| Compound | Space group | Functional | Result |
|---|---|---|---|
| niobium nickel palladium antimonide (Nb₈Ni₂PdSb₄) | No. 121 | DFT-r2SCAN | resistivity times mean free path along worst axis 34.8 ×10⁻¹⁶ Ω m² |
| rubidium copper palladium fluoride (RbCuPdF₅) | No. 74 | r²SCAN+U | electrons per atom (filled shells, F 2p) 5.7; band centre from the valence band top (filled shells, F 2p) -5.12 eV |